Formula	Case	Method	Remark	Core-level V 2p3/2 binding-energy shift (relative to V bonded to O and 3 Cl in gaseous VOCl3) [eV]	Final-state (screening) part of the V 2p3/2 shift (relative to V bonded to O and 3 Cl in gaseous VOCl3) [eV]
amorphous SiO2 with 4.1 OH per nm²	V atom (in ClOV; bonded to O and Cl, and to 2 O of the surface) of the adsorbed product of the step O-H* + O-VOCl2* → (O)2VOCl* + HCl (earlier: VOCl3 binds at O-H and loses Cl as HCl), coverage 0.69 per nm²	r2SCAN ΔSCF on r2SCAN+rVV10 geometries	not checked against measurements; one small patch, and a learned potential made the glass; the surface is metastable, as it has a lower form; the product may have lower forms; less sure, as electrons probably drifted into a level that the hole pulls down; less sure for a transition metal in a compound	-0.49	-0.75